| crystal | space group | case | method | result |
|---|---|---|---|---|
| SnSi4C | Imm2 | (001) plane strained biaxially by -1.2% | r²SCAN | maximum first-shell Si–neighbour separation r_max 2.520 angstrom; strain component in the direction normal to (001) 1.061 % |
| Zr2TiPt4Si4 | Immm | - | r²SCAN | maximum first-shell Si–neighbour separation r_max 2.994 angstrom |
| ScInSi2O7 | Imma | (001) plane strained biaxially by -3% | r²SCAN | maximum first-shell Si–neighbour separation r_max 1.784 angstrom; strain component in the direction normal to (001) 1.895 % |
| orthorhombic BeSiN2 | - | (010) plane strained biaxially by -1% | HSE06 | maximum first-shell Si–neighbour separation r_max 1.738 angstrom; strain component in the direction normal to (010) 0.455 % |
| Y4Au4SiGe3 | Cm | (010) plane strained biaxially by -1.2% | r²SCAN | maximum first-shell Si–neighbour separation r_max 2.536 angstrom; strain component in the direction normal to (010) 1.066 % |
| Ca3SiO | Pnma | at 1.5 GPa | HSE06 | maximum first-shell Si–neighbour separation r_max 3.535 angstrom; ΔV/V_0 -2.233 % |
| thortveitite-type In2Si2O7 | - | (010) plane strained biaxially by -4.5% | HSE06 | maximum first-shell Si–neighbour separation r_max 1.629 angstrom; strain component in the direction normal to (010) 5.142 % |
| TaSi3C4 | Amm2 | P = 3 GPa | r²SCAN | maximum first-shell Si–neighbour separation r_max 1.951 angstrom; ΔV/V_0 -1.379 % |
| Ge6Si5C3 | Cm | uniaxially strained by -2% along [001] | r²SCAN | maximum first-shell Si–neighbour separation r_max 2.340 angstrom; mean transverse normal strain 0.548 % |
| Pd2Pt6Si | Immm | -1.5% uniaxial strain along [010] | r²SCAN | maximum first-shell Si–neighbour separation r_max 2.732 angstrom; mean transverse normal strain 0.563 % |
| Sr3SiO | Imma | - | HSE06 | maximum first-shell Si–neighbour separation r_max 3.982 angstrom |
| coesite (SiO2) | - | (010) plane strained biaxially by +1.6% | HSE06 | maximum first-shell Si–neighbour separation r_max 1.627 angstrom; strain component in the direction normal to (010) -0.889 % |
| IrCo2RuSi4 | Pmmm | P = 15 GPa | r²SCAN | maximum first-shell Si–neighbour separation r_max 2.660 angstrom; ΔV/V_0 -5.091 % |
| Sn6SiGe3 | Imm2 | P = 0.5 GPa | r²SCAN | maximum first-shell Si–neighbour separation r_max 2.622 angstrom; ΔV/V_0 -0.946 % |
| CoNiSi2 | Pmc21 | (001) plane strained biaxially by +1% | r²SCAN | maximum first-shell Si–neighbour separation r_max 2.596 angstrom; strain component in the direction normal to (001) -0.812 % |
| PuCo2Si2 | Fmmm | +0.75% uniaxial strain along [100] | PBEsol | maximum first-shell Si–neighbour separation r_max 2.469 angstrom; mean transverse normal strain -0.162 % |
| MnFe14Si | Cmmm | - | PBEsol | maximum first-shell Si–neighbour separation r_max 2.413 angstrom |
| Co6SiGe3 | Cm | uniaxially strained by -1.2% along [001] | r²SCAN | maximum first-shell Si–neighbour separation r_max 2.461 angstrom; mean transverse normal strain 0.364 % |
| Ag2HgSiS3Te | Cm | +2% biaxial strain in the (010) plane | HSE06 | maximum first-shell Si–neighbour separation r_max 2.139 angstrom; strain component in the direction normal to (010) -1.938 % |
| Zr3Co4Si4 | Immm | - | r²SCAN | maximum first-shell Si–neighbour separation r_max 2.785 angstrom |
| orthorhombic BaSi2 | - | (100) plane strained biaxially by +3.6% | r²SCAN | maximum first-shell Si–neighbour separation r_max 2.413 angstrom; strain component in the direction normal to (100) -2.747 % |
| FeCoSi | Pnma | P = 2.5 GPa | PBEsol | maximum first-shell Si–neighbour separation r_max 2.545 angstrom |
| LaRhSi2 | Cmcm | uniaxially strained by +1% along [010] | r²SCAN | maximum first-shell Si–neighbour separation r_max 2.502 angstrom; mean transverse normal strain -0.336 % |
| MgSiO3 post-perovskite | Cmcm | +2.4% uniaxial strain along [100] | HSE06 | maximum first-shell Si–neighbour separation r_max 1.822 angstrom; mean transverse normal strain -0.245 % |
| Ti4MoSi3 | Cmmm | at 6 GPa | r²SCAN | maximum first-shell Si–neighbour separation r_max 2.990 angstrom; ΔV/V_0 -3.401 % |
| Hf3Co2Ni2Si5 | Pmm2 | at 12 GPa | r²SCAN | maximum first-shell Si–neighbour separation r_max 3.054 angstrom; ΔV/V_0 -6.136 % |
| H-type La2Si2O7 | - | uniaxially strained by +0.75% along [010] | r²SCAN | maximum first-shell Si–neighbour separation r_max 1.670 angstrom; mean transverse normal strain -0.109 % |
| V2CrSi6 | C222 | - | r²SCAN | maximum first-shell Si–neighbour separation r_max 2.639 angstrom |
| Co3Ni3Ge2Si4 | Pm | P = 4 GPa | r²SCAN | maximum first-shell Si–neighbour separation r_max 2.682 angstrom; ΔV/V_0 -2.061 % |
| URh2Si2 | Fmmm | (110) plane strained biaxially by +1.5% | PBEsol | maximum first-shell Si–neighbour separation r_max 2.407 angstrom; strain component in the direction normal to (110) -0.674 % |
| In4SiO8 | C2/m | P = 12 GPa | r²SCAN | maximum first-shell Si–neighbour separation r_max 1.682 angstrom; ΔV/V_0 -10.37 % |
| Pd2Si5GeP4 | P1 | uniaxially strained by -3% along [010] | HSE06 | maximum first-shell Si–neighbour separation r_max 2.457 angstrom; mean transverse normal strain 0.851 % |